| compound | symmetry | case | theory | substitution energy E_sub [eV] |
|---|---|---|---|---|
| tetragonal In2Zr9Sc | P4/mmm | Pb substitutional on In, 1 of 4 replaced | r2SCAN | 0.2 |